Compound, Space group, Theory, Remark, Mean atomic volume [Å3/atom]
MgMn2HgTe4, Pm, DFT (r2SCAN), not the ground state, 33.3
tetragonal Hf2Nb2NiPd, "P4mm, No. 99", DFT (PBEsol), -, 17.0
W2Mo, Cmmm, DFT (PBEsol), -, 15.6
Mg3Zn2Se5, I-4m2, r2SCAN+D3(BJ), -, 24.4